Simulation summary

Formula & System & Method & Remark & Result \\
\hline
breakdown of CHCO already adsorbed on ruthenium (0001) into CH* and CO* & - & harmonic transition-state theory on optB88-vdW//rev-vdW-DF2 & the same calculation in rev-vdW-DF2 missed its lab check on barriers & log10 of the forward rate constant in s⁻¹ (200 °C) 10.2; log10 of the forward rate constant in s⁻¹ (300 °C) 10.8; log10 of the forward rate constant in s⁻¹ (400 °C) 11.3; log10 of the backward rate constant in s⁻¹ (300 °C, per site at unit coverages) 1.1 \\
surface step MoCl₄* + B* → MoCl₃* + BCl* on an Mo(110) slab carrying 23.2 preadsorbed B atoms per nm² & periodic surface cell of 1.12 square nanometres & harmonic transition-state theory on rev-vdW-DF2 & this method missed its lab check on clean surfaces' barriers; an adsorbed state may be short-lived; the barrier may be too high, as the path starts above the reactants' lowest state; may be too fast, as any rise to the separated fragments isn't counted & log10 of the forward rate constant in s⁻¹ (200 °C, per site at unit coverages) 3.1; log10 of the forward rate constant in s⁻¹ (300 °C, per site at unit coverages) 4.9; log10 of the forward rate constant in s⁻¹ (400 °C, per site at unit coverages) 6.2 \\